| compound | space group | functional | calculated band gap [eV] |
|---|---|---|---|
| monoclinic Cr3S4 | - | HSE06 | 0.1 |
| Li2CaPaF8 | I-4 | HSE06 | 3.4 |
| Be2Mo2BN5 | R3m | HSE06 | 2.0 |
| Sb(BF4)F4 | Cmcm | HSE06 | 7.0 |
| BiOsO4 | P21/c | HSE06 | 1.9 |
| YAl3N4 | Cm | GW (G₀W₀@HSE06) | 4.4 |
| AuF4 | Fdd2 | HSE06 | 2.0 |
| CdZnGe2As4 | I-42m | HSE06 | 0.0 |
| CoGaSb2 | P2_12_12_1 | r2SCAN+rVV10 | 0.5 |
| ZrOSe | R-3m | HSE06 | 2.1 |
| SrTeF6 | P2_1/c | r2SCAN | 6.1 |
| NaGaH4 (sodium gallium hydride) | Cmcm | r2SCANh | 6.0 |